Formula & Space group & Case & Functional & Remark & Result \\
\hline
α-alumina & - & Te$_{O}$, net spin 0 μB at charge +2 and 1 μB at charge +1 & HISS & this method missed its lab check & (2+/+) charge transition level above the VBM 4.18 eV; (2+/+) charge transition level below the CBM 5.27 eV \\
reaction hfac* → CF3C(O)CC(CF3)O* + H* on Al/Cu-terminated θ-CuAl2(101) & - & hfac: hexafluoroacetylacetonate & harmonic transition-state theory on rev-vdW-DF2 & this method missed its lab check on barriers; the surface itself rearranges & log10(k$_f$/s⁻¹) at 200 °C -1.8; log10(k$_f$/s⁻¹) at 300 °C 0.8; log10(k$_f$/s⁻¹) at 400 °C 2.7; log10 k$_b$ (s⁻¹ per site, unit coverages) at 300 °C 3.0 \\
HfZrO4 & Pc & S on O's site, on the O site with 1 Hf + 2 Zr neighbours at a mean 2.11 Å, net spin 0 μB at charge 0 and 1 μB at charge -1, in a metastable form at charge 0 & HSE06 & from an extrapolated curve; such values missed their lab check & Franck–Condon relaxation energy in charge state -1 after a vertical transition from charge state 0 0.60 eV; Huang–Rhys factor in charge state -1, starting from the geometry of charge state 0 13 \\
ZnO (P63mc) with As on 2.78% of the Zn sites (1.2×10²¹ cm⁻³) & - & periodic array of neutral dopants, at the undoped r2SCAN lattice, site symmetry m, no spin-orbit coupling & HSE06 on r²SCAN geometries & this method missed its lab check; another form is close in energy, and other methods may prefer it & computed ΔE$_g$ (undoped host, same electron density, jellium background) -0.136 eV; blue shift of the absorption edge of the undoped host at the same electron concentration in jellium 1.223 eV; optical mass m$_{opt}$ with the donors replaced by host atoms and jellium at the same free-electron count 0.437 m_e; Drude plasma frequency of the pristine host with the same electron concentration and a uniform compensating background 1.93 eV \\
OH/H-terminated Ge(100)-(2×1), one OH and one H per dimer with the OH all on one side of the row, with 0.8 OH per nm² replaced by F & - & 1.28 nm² cell & r²SCAN+rVV10 & this method missed its lab check on level shifts & vacuum level shift relative to the unmodified surface, referenced to the electrostatic potential deep in the slab 0.26 eV \\
step Si$_3$H$_8$* + I* → SiH$_3$SiH$_2$SiH$_2$* + HI* on Si-terminated NbSi$_2$(10$\bar{1}$2) at a pre-existing I coverage of 5.2 per nm² & - & 1.53 nm² cell & RPBE//rev-vdW-DF2 & the layer rearranges into a higher form than its reference, and a lower one may exist; the barrier may be too high, as the path starts above the reactants' lowest state; the surface itself rearranges & E$_a$,rev (from separately adsorbed products) 1.47 eV \\
wurtzite AlN co-doped with Mg (16.7% of cation sites) and Hf (16.7% of cation sites) & - & (0001) film at +2% biaxial strain, one quasi-random Al32Mg8Hf8N48 cell, lowest unconstrained path found for polarization reversal in 48 formula units & r²SCAN+rVV10 & - & transition-state volume per cation 23.13 Å3; c/a ratio at the saddle point 1.485; computed E$_{gap}$ (at the transition state) 2.31 eV \\
fluorinated monoclinic HfO2(-111), with 18.3 F per nm² & - & one impact of a neutral 25 eV Ar atom, incident at 75° from the normal, on a line that passes 0.66 Å from F 1.8 Å above the top and 1.29 Å from F 1.0 Å above the top, slab at 0 K, depths below the host's highest atom, negative above it & r²SCAN molecular dynamics & one trajectory, not a mean & slab kinetic energy at 1.2 fs 0.00 eV; slab kinetic energy at 7.1 fs 0.00 eV; slab kinetic energy at 13 fs 0.00 eV; slab kinetic energy at 18.9 fs 0.01 eV; slab kinetic energy at 24.9 fs 0.02 eV; slab kinetic energy at 30.8 fs 0.01 eV \\
rutile titanium dioxide & P4$_2$/mnm, tetragonal & Au$_{Ti}$, net spin 1 μB at charge -2 and 0 μB at charge -3, in a metastable form at charge -2 & HSE06 & depends on the cell's size; a lower state was found & configuration coordinate displacement ΔQ for the -2/-3 transition 2.06 amu^½ Å; peak atomic displacement for the -2/-3 charge-state pair 0.20 Å \\
the reaction Rh(acac)3* → Rh(CH3C(O)CHC(CH2)O)(acac)2* + H* on Rh(111) precovered with 3.2 C2H5 per nm² & - & 1.57 nm² cell, acac: acetylacetonate & r²SCAN+rVV10//rev-vdW-DF2 & the same calculation in rev-vdW-DF2 missed its lab check on clean surfaces' barriers; the slab's lower magnetic state isn't used & transition-state energy relative to the adsorbed reactant 0.46 eV; coverage-induced shift of the transition-state energy from its clean-surface value, both relative to the gas phase 0.91 eV \\
SiClI(a) → SiI(a) + Cl(a) on CoSi$_2$(110)-Co/Si & - & - & RPBE//rev-vdW-DF2 & the barrier may be too low, as DFT didn't follow the whole path & transition-state energy relative to the adsorbed reactant 0.49 eV \\
oxygen interstitial close to the amorphous Al$_2$O$_3$/amorphous In$_3$GaZn$_2$O$_8$ interface & - & 2.8 Å into the amorphous In3GaZn2O8 from interface 1, bonded to 1 In + 1 O + 1 Zn at charge +2, bonded to 1 Al + 2 In + 1 Zn at charge -2 & HISS & one site in one model; a metastable level in HSE06; its depth differs with its charge; the same calculation in HSE06 missed its lab check & trap energy E$_T$ − E$_V$ for the -1/-2 transition, with respect to the a-In$_3$GaZn$_2$O$_8$ valence band 1.19 eV \\
amorphous 3:1:1 indium-gallium-zinc oxide & - & O atom (neighbours In at 2.01 Å (which has 4 O), In at 2.14 Å (5 O), In at 2.24 Å (6 O); 2.52 Å from the defect) at an O vacancy (charge 0; the missing O was bonded to 2 In and 1 Ga; nearest metals In at 1.6 Å, Ga at 1.7 Å, In at 2.2 Å, In at 3.1 Å and Zn at 3.5 Å) & LAK ΔSCF on r²SCAN geometries & not checked against measurements; a learned potential made the glass & O 1s core-level binding energy shift relative to the O average in the defect-free film 0.03 eV \\
HCO adsorbed on Ru(0001) already carrying 11.8 F adatoms per square nanometre & - & 1.02 nm² cell & rev-vdW-DF2 & - & q$_{ads}$ (Bader) -0.02 e; work-function difference between the surface with and without the adsorbate -0.31 eV; highest harmonic vibrational frequency of the adsorbate 2931 cm^-1 \\
Zr adatom defect in free-standing monolayer MoTe$_2$ (2H phase) & - & - & dielectric-dependent range-separated hybrid r²SCAN & the same atoms are lower as another defect; such values missed their lab check & (2+/+) charge transition level above the VBM 0.35 eV; (2+/+) charge transition level below the CBM 1.55 eV; ε(+2/+1) − E$_{vac}$ -5.05 eV; (+/0) charge transition level above the VBM 1.20 eV; donor ionization energy (+/0) 0.70 eV; ε(+1/0) − E$_{vac}$ -4.19 eV \\
clean Ge(001)-2×1 & - & reaction SiH3CH3(g) → SiH2CH3* + H* (dissociative adsorption; SiH2CH3 goes to the Ge atom and H to the B atom) at the two atoms of one dimer (bare Ge and bare B), 2.56 nm² cell & RPBE//r²SCAN+rVV10 & r2SCAN+rVV10 missed its lab check on barriers; a barrierless path may exist; a higher saddle may lie on the way; a lower path may exist; the saddle covers only a later part of the step; the saddle covers only part of the step; the saddle may be that of another motion & energy barrier of the reverse step 1.15 eV \\
a-SiO$_2$ (free OH termination) + 2.8 HCl(ads)/nm² in a rearranged geometry & - & reaction HCl(g) → HCl(surface, split or whole), 1.45 nm² cell & HSE06//r²SCAN+rVV10 & not checked against measurements; a rebuilt layer, which a real surface needn't reach; its edge-sharing tetrahedra may be unusually reactive; one patch of a glass that a learned potential made & ΔE$_r$ averaged over coverage from 0 to this value -1.10 eV; avg. reaction energy, initial coverage 1.4 nm⁻², final coverage as stated -0.44 eV \\
Hf_In point defect close to the interface of amorphous HfO$_2$ on amorphous In$_3$GaZn$_2$O$_8$ & - & 6.6 Å into the amorphous In3GaZn2O8 from interface 1, at a site bonded to 6 O & HSE06 & one site in one model; shallow levels aren't counted & thermodynamically stable charge state for all Fermi levels in the gap of amorphous In$_3$GaZn$_2$O$_8$ 1 e \\
combined attack of HF and H$_3$O⁺ on a SiH(OH)$_2$-GeH$_3$ cluster representing SiGe with Si–Ge bond rupture in aqueous medium & - & 3 further explicit waters, etchant at 1 mol/L, its parts already together, associative path & LC-ωPBE-D3(BJ)/SMD//B3LYP-D4 & this method missed its lab check & Gibbs free energy of association of the separated reactants into the reactant complex at 25 °C 25.4 kJ/mol; ΔG$_{TS1}$ referenced to the separate reactants (Si–F bond making and H transfer, T = 25 °C) 74.9 kJ/mol; ΔG of the first intermediate (adduct) vs. separated reactants at 25 °C 55.1 kJ/mol; Gibbs free energy change ΔG on going from the separated reactants to the second TS (Si–Ge scission) at 25 °C 97.2 kJ/mol; Gibbs energy of the 2nd intermediate with respect to the infinitely separated reactants at 25 °C (bond ruptured, new group attached to the centre) 79.2 kJ/mol; ΔG(separated reactants → product complex) at 25 °C -85.3 kJ/mol \\
amorphous Ga-Zn oxide (Ga:Zn = 2:1) & - & Ga atom (bonded to 4 O; 3.81 Å from the defect) at interstitial H (charge -1; as a hydroxyl; nearest metals Ga at 2.4 Å, Ga at 2.4 Å, Ga at 2.6 Å, Ga at 2.9 Å and Ga at 3.0 Å) & r²SCAN & such values missed their lab check; a learned potential made the glass; metals trap two of the electrons; includes a lasting rearrangement of the glass & C_Q(⁷¹Ga) 19.6 MHz; quadrupolar asymmetry parameter η$_Q$ 0.78 \\
InGaZnO$_4$ (IGZO) & P2/m, monoclinic & Al$_{Zn}$–V$_{Ga}$ complex, with its cations ordered, net spin 1 μB at charge +1 and 0 μB at charge 0 & HSE06 & one charge is never the lowest (negative U); the carrier changes its orbital on the way; from an extrapolated curve; such barriers missed their lab check, and real ones can be far lower & classical barrier for hole capture at charge state 0 (configuration-coordinate diagram) 0.01 eV \\
single In atom on suspended pristine single-layer 1H-WSe$_2$, 6% biaxial tension applied & - & - & HSE06+rVV10 on r²SCAN+rVV10 geometries & the same calculation in r2SCAN+rVV10 missed its lab check & binding energy at the most stable site, relative to the free atom (positive = bound) 1.81 eV; transition-state energy relative to the isolated atom, for passage through the sheet 0.57 eV \\
gaseous SePhCl & - & name: chloro(phenyl)selenium & binary-encounter-Bethe (BEB) theory on G0W0 levels//ωB97X-D3(BJ) & this method missed its lab check & total electron ionization (EI) cross-section maximum 21.6 Å² \\
C (carbon) & Fd$\bar{3}$m, cubic & Ag$_{C}$, net spin 2 μB at charge -1 and 1 μB at charge -2 & HISS & the spin is unsure; such values missed their lab check & free-to-bound emission linewidth at 0 K (electron capture in charge state -1) 0.16 eV; PL band width W(0 K) for hole capture by the -2 state 0.17 eV \\
Sb-decorated bcc Mo Σ3(110) twist GB & - & one solute atom per 0.84 nm² & GGA-PBEsol & only its sign in r2SCAN was checked against measurements & solute-induced change in the work of separation per solute atom in the Rice-Wang model, lowest-energy site on either fracture surface (negative = embrittling) -2.47 eV \\
zinc-blende GaP & F-43m & B migration by the interstitial mechanism, path: the lowest for long-range travel, charge -1 & r²SCAN & a rival form or path lies close; not checked against measurements & activation energy for migration under hydrostatic strain, volume change -1.5% 0.914 eV; activation energy for migration under hydrostatic strain, volume change +1.5% 0.858 eV; migration energy at -2% biaxial strain in the (001) plane for the most favorable orientation 0.934 eV; migration energy at +2% biaxial strain in the (001) plane for the most favorable orientation 0.799 eV; migration energy at -1% strain under uniaxial stress along [110], most favorable orientation 0.903 eV; migration energy at +1% strain under uniaxial stress along [110], most favorable orientation 0.901 eV \\
amorphous Ga-Zn mixed oxide with a molar Ga-to-Zn ratio of 5:1 & - & Ga atom (with a share of the trapped electrons; neighbours O at 1.90, 1.91 and 1.91 Å; nearest metal Ga at 2.47 Å; 1.51 Å from the defect) at an O vacancy with one H 2.8 Å away (charge -1; as H on metal; the missing O was bonded to 3 Ga; the metals nearest to the vacant site are Ga at 1.5 Å, Ga at 1.6 Å, Ga at 2.3 Å, Ga at 2.9 Å and Ga at 3.1 Å) & LAK ΔSCF on r²SCAN geometries & not checked against measurements; a learned potential made the glass; metals trap two of the electrons; without the cell's charged background, about 0.2 eV higher per unit of positive charge & Ga 2p core-level binding energy shift relative to the Ga average in the defect-free film -0.77 eV \\
monoclinic zirconia & P2$_1$/c, monoclinic & F$_{O}$–Sr$_{Zr}$ complex, charge 0, spin 1/2, on the O site with 3 Zr at a mean 2.09 Å, about C1 symmetry, nucleus: Zr with 7 O at 2.03 to 2.44 Å, 2.05 Å from the atom with the most spin & PBEsol on HSE06 geometries & this charge is never the stable one & quadrupolar coupling constant of ⁹¹Zr 29.7 MHz; Voronoi spin population of the atom -0.012 electrons \\
GaAlSb2 & P-4m2 & Fe on Ga's site, an ordered alloy & HSE06 & spin-orbit coupling matters here, and is left out; less sure for a partly filled d or f shell; this method missed its lab check & acceptor ionization energy (0/−) 0.10 eV; (0/−) charge transition level below the CBM 0.99 eV \\
(110) ZnF$_2$ & - & ligand transfer F* + AlCl3 → Cl* + AlFCl2, which hands Cl to a top Zn atom (originally bonded to 5 F), 1.65 nm² cell & RPBE//r²SCAN+rVV10 & r2SCAN+rVV10 missed its lab check on barriers; no saddle was found & activation barrier relative to the adsorbed state 0.76 eV \\
shorted PbTiO$_3$-based FeCAP (P4mm phase, (001) orientation) with Ag(001) electrodes & - & 16 cation planes thick, ending in TiO2 below and PbO above, fcc Ag strained to fit the film, abrupt single-domain model, polarized toward the top interface, planes counted from the interface that the polarization points away from & r²SCAN+rVV10 & not checked against measurements; the electrode is strained by up to 5.0% & layer-resolved density of states at E$_F$ for cation layer 1 0.015 per eV per cation; layer-resolved density of states at E$_F$ for cation layer 2 0.0044 per eV per cation; layer-resolved density of states at E$_F$ for cation layer 3 0.0012 per eV per cation; layer-resolved density of states at E$_F$ for cation layer 4 0.00030 per eV per cation; layer-resolved density of states at E$_F$ for cation layer 5 7.3e-05 per eV per cation; layer-resolved density of states at E$_F$ for cation layer 6 2.6e-05 per eV per cation \\
amorphous In-Ga mixed oxide with a molar In-to-Ga ratio of 1:2 & - & O atom (bonded to 2 In and 1 Ga; 3.58 Å from the defect) at interstitial H (charge -1; as a hydroxyl; nearest metals Ga at 2.4 Å, Ga at 2.6 Å, In at 2.6 Å, Ga at 2.7 Å and In at 3.0 Å) & r²SCAN & such values missed their lab check; a learned potential made the glass; metals trap two of the electrons, and in HSE06 such forms are almost never as stable as charge +1 & ¹⁷O quadrupolar coupling constant C_Q 2.66 MHz; quadrupolar asymmetry parameter η$_Q$ 0.79 \\